DFT results

[HSE] rhombohedral LaAl(BO3)2 (R-3): theoretical band gap = 7.09 eV